{"formula": "AgSiTe2", "sg": "P43212", "xc": "r2SCAN+rVV10", "net spin moment [μB/atom]": 0.00}
{"formula": "monoclinic Ni₃IrO₅", "sg": "P2₁/c, no. 14", "xc": "r2SCAN+U", "net spin moment [μB/atom]": 0.00}
{"formula": "triclinic Li₃Ni₅OF₁₁", "sg": "P1, no. 1", "xc": "r2SCAN+U", "net spin moment [μB/atom]": 0.10}
{"formula": "YThFe2B2", "sg": "P4mm", "xc": "r²SCAN", "net spin moment [μB/atom]": 0.51}
{"formula": "orthorhombic Mn₂IrAl", "sg": "Pnma, no. 62", "xc": "r²SCAN", "net spin moment [μB/atom]": 0.06}
{"formula": "orthorhombic VWSi₂", "sg": "Pmma, no. 51", "xc": "r²SCAN", "remark": "the magnetic order is undecided", "net spin moment [μB/atom]": 0.09}
{"formula": "monoclinic CuMoO₄", "sg": "C2/c, no. 15", "xc": "r2SCAN+U", "net spin moment [μB/atom]": 0.00}
{"formula": "cubic RbCo₃Ru₄O₁₂", "sg": "Im-3, no. 204", "xc": "r²SCAN", "net spin moment [μB/atom]": 0.00}
{"formula": "monoclinic Ba₂TiF₆", "sg": "P2₁, no. 4", "xc": "r2SCAN+U", "net spin moment [μB/atom]": 0.00}
{"formula": "monoclinic Cu₃ScO₆", "sg": "P2₁/c, no. 14", "xc": "r²SCAN", "net spin moment [μB/atom]": 0.00}
{"formula": "tetragonal Y₇Mg₂H₁₀", "sg": "I4/mmm, no. 139", "xc": "r²SCAN", "net spin moment [μB/atom]": 0.00}
{"formula": "NiIn2Te4", "sg": "P-3m1", "xc": "r²SCAN", "net spin moment [μB/atom]": 0.00}